compound & symmetry & case & theory & remark & result \\
\hline
PbSnO₂ & P4mm & 2D slab, 3-layer & LDA & doubtful: the gap is so narrow that the bands may be crossed or inverted & calculated minimum direct band gap 0.465 eV \\
Ni₂PAs & C2/m & neutral V_As center, 32-atom supercell, elemental reference states & WC & doubtful: it includes the strain energy of another functional's geometry & E_f 1.1 eV \\
Al₃NP₂ & P3m1 & - & PBEsol & - & unit-cell edge length a 3.604 angstrom; cell parameter along the c axis 8.978 angstrom \\
Ti₃Al₈ & C2/m & - & PET-OMat-S (machine-learned potential) & - & volume 16 Å³ per atom \\
TaW₂ & Fmmm & (100)-oriented surface, film thickness 4.8 Å & EAM (force field) & - & surface energy γ 2.8 J/m2 \\
La₂Mg₁₇ & R3̄m & Ba_La center, 1 out of 4 & PET-MAD-S 1.6 (machine-learned potential) & - & substitutional energy 0.2 eV \\
RuNi & R-3m & (10-10) surface, 5.3 Å film & PBE & - & density of states within about 0.2 eV of the Fermi energy 2.007 states/eV per atom \\
Hg2Zn4Se5Te & P3m1 & Tl substituting for Hg (next to 4 Se), 25% Tl & r²SCAN & doubtful: the moment doesn't fit the electron count, so bands are partly filled on this k-mesh & total magnetic moment per cell 0.838 Bohr magnetons; maximum local spin moment 0.201 Bohr magnetons \\
HfTa2Ge2Si4 & - & (001) film, about 13 Å thick (on the ordered crystal's own axes) & LDA & - & density of states within about 0.2 eV of the Fermi energy 0.500 states/eV per atom \\
WMoTe4 & P-6m2 & Bi substituting for Te (next to 3 W), 1 in 16 & rev-vdW-DF2 & - & unit-cell edge length a 3.525 angstrom; average distance from the dopant site to its 3 nearest neighbors 2.883 angstrom; relative change in volume per atom 0.101 % \\
MoNiSi & F4̄3m & (110)-oriented surface, film thickness 9.9 Å & PBE & - & magnetization M 0.3 Bohr magnetons per atom \\
MgZn3O4 & Pm-3m & neutral F interstitial, 32-atom cell, from the pure elements & PBEsol+D3 & doubtful: it includes the strain energy of another functional's geometry & E_f 0.6 eV \\